reaction [Sn(H<sub>2</sub>O)<sub>5</sub>]²⁺ + Cl⁻ ⇌ [SnCl(H<sub>2</sub>O)<sub>3</sub>]⁺ + 2 H<sub>2</sub>O in aqueous solution by PBE0-D3(BJ)/SMD//B3LYP-D4 with no outer waters (remark: the same calculation in ωB97M-V/SMD missed its lab check; the method's mean absolute error on like measurements is 8.8 log units) → log10 of the complex formation constant at 25 °C 14.1
melt-quenched amorphous InGaZnO<sub>4</sub> (quench rate 3 K/ps), Zn atom (bonded to 4 O; 3.64 Å from the defect) at interstitial H (charge -1; as a hydroxyl; nearest metals Ga at 2.4 Å, Ga at 2.4 Å, Zn at 2.5 Å, In at 3.1 Å and In at 3.2 Å) by r²SCAN (remark: not checked against measurements; a learned potential made the glass; metals trap two of the electrons, and in HSE06 such forms are almost never as stable as charge +1; includes a lasting rearrangement of the glass; without the cell's charged background, about 0.2 eV higher per unit of positive charge; with the core hole its sign may differ) → initial-state Zn 1s core-level shift (CLS) from the mean Zn binding energy in the defect-free film 0.07 eV, initial-state ΔBE(Zn 1s) vs. the same atom without the defect 0.10 eV
surface reaction NH<sub>3</sub>(ads) + O(ads) → NH<sub>2</sub>(ads) + OH(ads) on Rh(211) by RPBE//rev-vdW-DF2 (remark: not checked against measurements) → energy of reaction with all species adsorbed separately -0.38 eV
hexagonal close-packed Ru(0001) coated with a thin melt-quenched RuO<sub>2</sub> film, layer of 41 atoms per nm², mean of 2 samples, 101 Å² surface cell by r²SCAN (remark: not checked against measurements; a learned potential made the layer) → k∥-conserving fraction of electron reflection 0.35, fraction of electron reflection that is interband 0.51
the reaction MoO2(acac)2(g) + 7/4 BH3(g) → Mo(s) + 7/4 BH2OC(CH3)(CHC(CH3)(O))(g) + 5/4 CO2(g) + 7/4 H2(g), acac: acetylacetonate by ωB97M(2) with measured sublimation enthalpies (remark: the same calculation in ωB97M-V missed its lab check) → ΔH<sub>r</sub> at 298 K -2.11 eV
gas-phase dissociative ionization e⁻ + SiH2(SMe2) → SiH2 + Me2S⁺ + 2 e⁻ by B2GP-PLYP-D3(BJ)//ωB97X-D3(BJ) (remark: not checked against measurements) → thermochemical reaction threshold ΔE(0 K) 9.67 eV
reaction Co(iPr-amd)2(g) + AlI3(g) → CoAl(s) + 2 CH3CN(g) + 7/2 C2H4(g) + 2 HCN(g) + 3/2 I2(g) + 3 CH4(g), iPr-amd: N,N'-diisopropylacetamidinate by optB88-vdW//rev-vdW-DF2 (remark: this method missed its lab check, putting depositions too far uphill) → reaction energy (electronic) 7.67 eV, reaction free energy ΔG(T = 200 °C, p<sub>i</sub> = 1 bar for each gas) -0.67 eV, reaction free energy ΔG(T = 300 °C, p<sub>i</sub> = 1 bar for each gas) -2.22 eV, reaction free energy ΔG(T = 400 °C, p<sub>i</sub> = 1 bar for each gas) -3.74 eV
single gas-phase pair of neutral B and Ba atoms, lowest electronic state found, spin-unrestricted by scalar-relativistic r²SCAN → twice the total spin projection (2S_z) at 0.15 Å 1, twice the total spin projection (2S_z) at 0.2 Å 1, twice the total spin projection (2S_z) at 0.25 Å 1, twice the total spin projection (2S_z) at 0.3 Å 1, twice the total spin projection (2S_z) at 0.35 Å 1, twice the total spin projection (2S_z) at 0.4 Å 1